First-principles data

crystal	space group	case	method	remark	result
cubic Nb (columbium)	Im-3m	unsupported 1.17-nm-thick nanosheet with (110) faces, made, slab of 5 atomic layers, ordered F adlayer (6.4 atoms/nm²) on the top surface	DFT-r2SCAN	-	DOS at EF per conductor atom 1.30 states/(eV atom)
orthorhombic ZrSi2 (zirconium disilicide)	Cmcm	iridium diffusion via vacancies, on Zr's site, paired with a Zr vacancy, axes c < a < b	DFT-r2SCAN	not checked against measurements	Eb(solute–vacancy), with Eb > 0 for attraction 0.37 eV
4H-carborundum	-	point defect Pd_Si, 4H polytype, charge 0, spin 1, on the hexagonal site of Si, about Cs symmetry, nucleus: C with 4 Si at 1.88 to 1.89 Å, 4.76 Å from the atom with the most spin, mean of 3 alike	PBEsol on HSE06 geometries	the ground state is unsure	carbon-13 contact hyperfine coupling 7.13 MHz; dipolar ¹³C hyperfine coupling constant T (A∥ = a_iso + 2T) 1.54 MHz; spin-up minus spin-down electron count in the atom's Voronoi cell 0.029 electrons
underdense amorphous InGaZnO4 of density 5.53 g/cm³	-	O atom (neighbours Ga at 1.87 Å (which has 4 O), Zn at 1.96 Å (4 O), Zn at 2.02 Å (4 O), Zn at 2.07 Å (4 O)), quenched structure 7, no defects, broadening of 1 eV, energy axis shifted so the ZnO peak matches experiment	r2SCAN with a full core hole	such values missed their lab check; a learned potential made the glass	photon energy at which the O K-edge absorption cross section first reaches 0.25 Mb 532.71 eV; O K-edge XAS centroid (528–548 eV) 538.74 eV; oxygen K-shell absorption peak energy Ep (only peak) 534.8 eV
bixbyite indium sesquioxide	Ia-3	point defect Ir_In, charge +1, spin 1/2, on the In site with 6 O at a mean 2.18 Å, about Ci symmetry, nucleus: In with 6 O at 2.13 to 2.24 Å, 3.35 Å from the atom with the most spin, mean of 2 alike	DFT-HSE06	-	indium-115 quadrupole coupling constant eQV_zz/h 136 MHz; asymmetry parameter η 0.64; spin-up minus spin-down electron count in the atom's Voronoi cell -0.001 electrons; PAW-sphere s spin population of the atom -0.001 electrons
metathesis reaction WH3(O)Cl + SiH4 → WH4(O) + SiH3Cl in the gas phase	-	-	ωB97M-V//ωB97X-D3(BJ)	-	Eckart tunneling coefficient of the highest-lying transition state at 100 °C 1; Eckart tunneling coefficient of the highest-lying transition state at 200 °C 1; Eckart tunneling coefficient of the highest-lying transition state at 300 °C 1; Eckart tunneling coefficient of the highest-lying transition state at 400 °C 1
hexagonal MoC (molybdenum monocarbide)	P-6m2	silver hopping between interstitial positions	RPBE on r2SCAN geometries	not checked against measurements	migration energy in the (001) plane 1.77 eV; barrier to long-range 3D migration 3.14 eV; formation energy of the highest transition state for Ag migration, referenced to bulk Ag 13.02 eV; energy of the true interstitial relative to the lowest-energy configuration, in which it occupies a host site 1.20 eV; activation energy for migration as a true interstitial, with no stop on a host atom's site 3.29 eV
2H-tungsten(IV) sulfide	P63/mmc	point defect H_i, spin state with total moment 0 μB for defect charge +1 and 1 μB for defect charge 0, metastable form of the defect at charge +1	HISS + one-dimensional multiphonon theory with HSE06 coupling	one vibration describes it poorly; such values missed their lab check badly, and real capture can be far faster	σp (direct multiphonon, 300 K, q = 0) 1.6e-15 cm²